crystal & symmetry & functional & ΔHf [eV atom⁻¹] \\
\hline
In2SbTe & P4/mmm & r2SCAN+rVV10 & -0.25 \\